First-principles data

Within r2SCAN+rVV10, a wurtzite-phase AlN (0001) layer between two grounded Ni-terminated NiSi₂ (001) contacts (8 cation planes thick, fluorite-type NiSi2 strained to fit the film, abrupt single-domain model, polarized from bottom to top, with one N vacancy in the outermost layer at the bottom interface, one per 75 Å², neutral cell) (remark: not checked against measurements; an electrode reconstructed) is found to have a distance from the emptied site to the nearest Si (after relaxation) of 2.98 Å, a distance from the emptied site to the nearest Ni (after relaxation) of 1.35 Å, a distance from the emptied site to the nearest N (after relaxation) of 2.96 Å and a distance from the emptied site to the nearest Al (after relaxation) of 1.79 Å.